| crystal | space group | case | method | paramagnet's gap by DMFT [eV] | paramagnet's largest lasting local moment along one axis by DMFT [μB] | largest instantaneous local moment along one axis by DMFT [μB] |
|---|---|---|---|---|---|---|
| Ti2CrN3 | Immm, #71 | double counting: following, bands: r2scan, kelvin: 600 | r2SCAN+DMFT at 600 K, paramagnetic | 0.0 | 1.40 | 2.09 |